First-principles data

Task: estimate the HSE06 result for Ca2PdF6 (Cmce).
Answer: theoretical smallest valence-to-conduction band separation at the same k-point 3.84 eV

Task: estimate the HSE06 result for La$_2$BiO$_4$Cl (P4/mmm, tetragonal).
Answer: theoretical smallest valence-to-conduction band separation at the same k-point 4.17 eV

Task: estimate the HSE06 result for silver hexafluorotantalate (P4$_2$/mcm, tetragonal).
Answer: theoretical smallest valence-to-conduction band separation at the same k-point 5.56 eV

Experiment gives ZnRh2O4 (Fd-3m) a band gap of 2.2 eV (spinel, approximate).
Task: estimate the HSE06 result for zinc rhodium oxide (Fd$\bar{3}$m, cubic).
Answer: theoretical smallest valence-to-conduction band separation at the same k-point 2.90 eV

Task: estimate the HSE06 result for ZnBe$_2$N$_2$ (P$\bar{3}$m1, trigonal).
Answer: theoretical smallest valence-to-conduction band separation at the same k-point 5.11 eV, ρ 4.85 g cm⁻³ and energy above the lowest-energy combination of other phases 102 meV/atom

Q: What does HSE06 give for Na$_2$SnTe$_2$ (Pnma, orthorhombic)?
A: The theoretical smallest valence-to-conduction band separation at the same k-point is 1.77 eV.

Q: What does HSE06+D3 give for CuAl$_2$Te$_3$I (Cm, monoclinic)?
A: The theoretical smallest valence-to-conduction band separation at the same k-point is 2.02 eV, the ρ is 5.08 g cm⁻³ and the energy above the lowest-energy combination of other phases is 27 meV/atom.

Task: estimate the HSE06 result for Ag$_2$HfCl$_6$ (P$\bar{3}$1m, trigonal).
Answer: theoretical smallest valence-to-conduction band separation at the same k-point 4.13 eV

In experiments on KI (rock salt, Fm-3m), the band gap is 6.34 eV (mostly low-temperature values).
Task: estimate the r²SCAN+rVV10 result for KI (P63/mmc).
Answer: theoretical smallest valence-to-conduction band separation at the same k-point 4.20 eV

Task: estimate the r²SCAN+rVV10 result for Ba$_2$ZnCl$_6$ (P2$_1$, monoclinic).
Answer: theoretical smallest valence-to-conduction band separation at the same k-point 5.42 eV

Task: estimate the HSE06 result for KNbTe2 (P63/mmc).
Answer: theoretical smallest valence-to-conduction band separation at the same k-point 0.96 eV

Task: estimate the HSE06 result for BaY$_2$Se$_4$ (Pnma, orthorhombic).
Answer: theoretical smallest valence-to-conduction band separation at the same k-point 2.16 eV